Calculated properties

At the WC level, Ag3Al5 in P4/mmm (under biaxial strain of +1% in the (001) plane) shows a near-Fermi-level density of states (DOS, window half-width ≈ 0.2 eV) of 0.337 states/eV per atom.

At the WC level, Au2AlSn in P-6m2 shows a near-Fermi-level density of states (DOS, window half-width ≈ 0.2 eV) of 0.283 states/eV per atom and a mean carrier speed at the Fermi energy of 10.76 10⁵ m/s.

At the PW91 level, Ag3In3Sb2 in Pmm2 shows a near-Fermi-level density of states (DOS, window half-width ≈ 0.2 eV) of 0.407 states/eV per atom.

According to r²SCAN+rVV10, W2Mo3 in Fmmm has a near-Fermi-level density of states (DOS, window half-width ≈ 0.2 eV) of 0.493 states/eV per atom.